Calculated properties

Formula, System, Functional, Remark, Result
Ru(0001) slab with an ordered (2×2) overlayer of O adatoms in threefold hcp positions (¼ monolayer), "Cl atom (bonded to Hf) of intact adsorbed HfCl4, at a coverage of 0.99/nm²", RPBE ΔSCF on r2SCAN+rVV10 geometries, "its lab check passed, but had no case like this", BE(Cl 2p3/2) relative to the Fermi edge with single-line experimental calibration 198.73 eV
"bare Si(100), with buckled dimers (p(2×2))", "Cl atom (bonded to In) of intact adsorbed InCl3, coverage 0.85 per nm²", PBEsol ΔSCF on r2SCAN+rVV10 geometries, "its lab check passed, but had no case like this; partly dissociated, with a bond stretched by over 18%; at best metastable, as a reacted form is lower; a charge-transfer final state, so the main line may lie higher", "Cl 2p3/2 binding energy (referenced to the vacuum level of the adsorbate-free surface, calibrated to one measured line) 202.85 eV"
bare α-Al2O3(0001), "Cl atom (bonded to Hf) of intact adsorbed HfCl4, coverage 0.73 per nm²", r2SCAN ΔSCF on r2SCAN+rVV10 geometries, "its lab check passed, but had no case like this; at best metastable, as a reacted form is lower", "Cl 2p3/2 binding energy (referenced to the vacuum level of the adsorbate-free surface, calibrated to one measured line) 203.32 eV"
"Mo(110)-(2×1)-O (θ = 1/2, 3-fold hollow sites)", "Cl atom (bonded to Al, and to Mo of the surface; one of 2 alike) of intact adsorbed AlCl3, at a coverage of 0.89/nm²", PBEsol ΔSCF on r2SCAN+rVV10 geometries, "its lab check passed, but had no case like this; at best metastable, as a reacted form is lower", BE(Cl 2p3/2) relative to the Fermi edge with single-line experimental calibration 199.18 eV
low-cristobalite SiO2 (101) facet terminated by single silanols at 4.9/nm², "Cl atom (in CHCl3MoO2; bonded to Mo; Cl-Mo 2.26 Å) of the adsorbed product of the step O-MoCl4* + HCOOH → O-MoCl3(O2CH)* + HCl (earlier: MoCl5 binds at O-H and loses Cl as HCl), at a coverage of 0.61/nm²", HSE06 ΔSCF on r2SCAN+rVV10 geometries, "its lab check passed, but had no case like this; the product may have lower forms", "Cl 2p3/2 binding energy (referenced to the vacuum level of the adsorbate-free surface, calibrated to one measured line) 205.37 eV"
clean Ir(111) surface, "Cl atom (bonded to 3 Ir of the surface) of reacted HCl (split into Cl (on Ir) and H (on Ir)), at a coverage of 0.98/nm²", r2SCAN ΔSCF on r2SCAN+rVV10 geometries, other products may be lower, BE(Cl 2p3/2) relative to the Fermi edge with single-line experimental calibration 198.80 eV
non-crystalline HfO2 carrying 6.7 OH per nm² of surface, "Cl atom (bonded to B, and to Hf of the surface) of intact adsorbed BCl3, at a coverage of 0.84/nm²", HSE06 ΔSCF on r2SCAN+rVV10 geometries, "its lab check passed, but had no case like this; one small patch, and a learned potential made the glass; a bond of the surface opens", "Cl 2p3/2 binding energy (referenced to the vacuum level of the adsorbate-free surface, calibrated to one measured line) 203.59 eV"
"bare NiSi(010), in the setting Pnma, whose b is the shortest axis", "Cl atom (bonded to Si of the surface; one of 2 alike) of reacted WCl6 (split into Cl4W (on Ni and Si) and 2 × Cl (on Si)), coverage 0.89 per nm²", RPBE ΔSCF on r2SCAN+rVV10 geometries, "its lab check passed, but had no case like this; the thin slab distorts; the surface is metastable, as it has a lower form; other products may be lower", BE(Cl 2p3/2) relative to the Fermi edge with single-line experimental calibration 198.53 eV
clean Cu(111) surface, "Cl atom (in Cl3Si; bonded to Si; one of 2 alike) of reacted SiCl4 (split into Cl3Si (on Cu) and Cl (on Cu)), at a coverage of 1.14/nm²", r2SCAN ΔSCF on r2SCAN+rVV10 geometries, "its lab check passed, but had no case like this; other products may be lower", BE(Cl 2p3/2) relative to the Fermi edge with single-line experimental calibration 199.01 eV
amorphous InGaZnO4 with 6.9 OH per nm², "Cl atom (bonded to Zr; accepting an H bond from O; Cl-Zr 2.59 Å; one of 3 alike) of intact adsorbed ZrCl4, coverage 0.86 per nm²", r2SCAN ΔSCF on r2SCAN+rVV10 geometries, "its lab check passed, but had no case like this; one small patch, and a learned potential made the glass; the surface is metastable, as it has a lower form; a bond of the surface opens", "Cl 2p3/2 binding energy (referenced to the vacuum level of the adsorbate-free surface, calibrated to one measured line) 202.67 eV"